Computed values

[r²SCANh] trigonal TiSn3SSe7 (P3m1, No. 156): theoretical lowest direct bandgap = 0.966 eV
[DD-RSH-CAM] monoclinic ordered RbI1.5Br0.5 (C2/m, No. 12), in the K2I3Br lattice: theoretical lowest direct bandgap = 4.371 eV
[HSE06] monoclinic KAuCdS2 (potassium gold cadmium sulfide) (P2/c, No. 13): cell volume per atom = 27.1 A^3/atom
[BLYP] YPdAl5 (P4/mmm): bulk modulus = 71 GPa
[r2SCAN] monoclinic GeSi5 (P2/c, No. 13): directionally averaged hole effective mass (harmonic mean) = 0.202 m_0
[MACE-MPA-0 (machine-learned potential)] monoclinic ordered AsSbSe1.5Te1.5 (Pm, No. 6) (remark: doubtful: it relaxed to a cell whose proportions differ from the given one's by over 8%): cell volume per atom = 30.5 A^3/atom
[PBEsol] tetragonal Ba3ZnP2O (P4/mmm, No. 123): ΔHf = -1.23 eV atom⁻¹
[PBEsol] orthorhombic Pt-Cu-Al compound Pt2CuAl (Pmmm, No. 47): cell volume per atom = 13.6 A^3/atom
[r²SCAN+rVV10+SOC] monoclinic ordered IrSnSe0.5S0.5 (Pc, No. 7), (010) in-plane biaxial strain of +2.4%: average electron effective mass = 1.67 m_0
[PBEsol+U] monoclinic ScCuS2O8 (C2/m, No. 12): theoretical lowest direct bandgap = 3.095 eV
[HSE06] monoclinic ordered Ba0.5Ca0.5Se0.5Te0.5 (P2/m, No. 10), Pm atomic arrangement with 67% mixed pairs: total-energy difference E − E(ordered R3m) = 24.09 meV/atom
[r2SCAN] rhombohedral RbIBr6 (R-3m, No. 166): directionally averaged hole effective mass (harmonic mean) = 0.165 m_0, median of the optical transition energies = 1.426 eV
[HSE06] orthorhombic Cd3BaO4 (cadmium barium oxide) (Cmmm, No. 65) (remark: doubtful): theoretical lowest direct bandgap = 1.266 eV
[PBEsol] tetragonal Sc-In compound Sc5In3 (I4/mmm, No. 139): ρ = 5.374 g/cm^3, mean distance to the closest neighbouring atom = 3.084 angstrom, a-axis lattice constant = 4.452 angstrom, cell parameter along the c axis = 17.75 angstrom, shortest interatomic distance involving In = 3.063 angstrom
[LDA] monoclinic Cs2Tl3I2Br3 (C2/m, No. 12): cell volume per atom = 39.3 A^3/atom
[SCAN] TiSi (P4/mmm): cell volume per atom = 14.4 A^3/atom